Task: estimate the r2SCAN on r2SCAN+rVV10 geometries result for a surface Ti atom (bonded to 5 N, and to C of the adsorbate; level with the adsorbate-free surface's top heavy atom) beside the adsorbed product of the step Ru(dmbd)(CO)3 → Ru(dmbd)(CO)2* + CO* (dmbd = 2,3-dimethylbutadiene) on TiN(100) (clean surface) (adsorption density 0.86 nm⁻²) (remark: the product may have lower forms).
Answer: Bader charge of Ti (ground state) 1.83 e and Bader charge of Ti (with the core hole, counting its charge) 1.46 e

Q: What does r2SCAN on r2SCAN+rVV10 geometries give for a surface Ti atom (bonded to 8 Si, and to O of the adsorbate; 0.1 Å above the adsorbate-free surface's top heavy atom; one of 2 alike) beside reacted MoO2Cl2 (split into ClMoO2 (on Si and Ti) and Cl (on Ti)) on bare (001) surface of C54-TiSi$_{2}$ (adsorption density 0.64 nm⁻²) (remark: the thin slab distorts; the surface is metastable, as it has a lower form; other products may be lower)?
A: The Bader charge of Ti (ground state) is 1.46 e, the Bader charge of Ti (with the core hole, counting its charge) is 1.05 e and the range of the initial-state Ti 2p3/2 shifts over the like atoms (highest less lowest) is 0.08 eV.